Crystal	Space group	Method	Remark	Formation energy [eV per atom]
Ti5O2	C2/c	r²SCAN+rVV10	doubtful: it includes the strain energy of another functional's geometry	-1.76